First-principles data

Compound	Symmetry	Functional	Result
Ba₂AgGa₃	#69	r2SCAN	⟨V_Bader⟩(Ba) 29.7 Å³; ⟨V_Bader⟩(Ag) 30.1 Å³; ⟨V_Bader⟩(Ga) 28.7 Å³
Th₂PtP₂	#194	r2SCAN	resistivity–mean free path product along the worst axis 64.3 ×10⁻¹⁶ Ω m²
FrYSe2	R-3m	r2SCAN+rVV10	distance between the nearest yttrium and selenium atoms 2.89 Å; distance between the nearest francium and selenium atoms 3.63 Å
MgFe₂Cl₈	#12	r2SCAN+U+rVV10	average electron effective mass 24.00 m₀
C8H12MnN10O2	Cc	r2SCAN+rVV10	average electron effective mass 29.00 m₀
ScTiIrCu	F-43m	r2SCAN	3d orbital population per Cu atom (occupied states) 9.7; DOS-weighted average of E − EF over occupied Cu 3d states -3.44 eV
MnSc3Se6	R-3	r2SCAN	V/N 23.9 Å^3/atom
RbMo₃S₃	#176	r2SCAN	calculated energy gap 0.00 eV
Ba2MgIr2Ga	Ibam	r2SCAN	average partial charge on barium by Bader partitioning 1.10 e; average partial charge on magnesium by Bader partitioning 1.52 e; average partial charge on iridium by Bader partitioning -2.08 e; average partial charge on gallium by Bader partitioning 0.44 e
Sc₃Pd₂Pt	#164	r2SCAN	real permittivity ε′ at 633 nm -5.5; imaginary part of the relative permittivity at 633 nm 6.0
C₁₂H₂₈O₄P₂PtS₄	#2	r2SCAN+rVV10	elastic shear modulus 4.2 GPa; E-modulus 11.1 GPa; Poisson ratio (ν) 0.31; mass density 1.96 g/cm^3; K 9.1 GPa; elastic anisotropy (universal index) 3.0
Ca₅YMg₄	#47	r2SCAN	magnetization M 0.00 Bohr magnetons per atom
Mg3Ga2	P4/mbm	r2SCAN	unscreened Drude plasma energy 6.98 eV; smallest principal value of unscreened ħω_p 5.51 eV; first (lowest) plasmon energy 12.80 eV; −ε1/ε2 at 633 nm 0.99; percentage of solar radiation absorbed by an opaque slab 21 %; visible light transmission (VLT) through a 10 nm film 16 %
Li₂PbSnCl₆	#146	r2SCAN+rVV10	3p orbital population per Cl atom (occupied states) 5.6; occupied Cl 3p band centre relative to the VBM -2.18 eV
InCrWO₆	#163	r2SCAN+U	unsigned quadrupole coupling constant (QCC) of O 2.90 MHz; highest pure quadrupole resonance frequency of oxygen 0.777 MHz
RbGdTe₂	#166	r2SCAN+rVV10	electron DOS mass mde 1.1 m₀; electron effective density of states (Nc) at 300 K 2.9e+19 cm^-3; energy offset of the next same-spin conduction band 0.17 eV; effective mass (holes) 0.61 m₀; valence-band density-of-states effective mass 1.1 m₀; Nv at 300 K 3e+19 cm^-3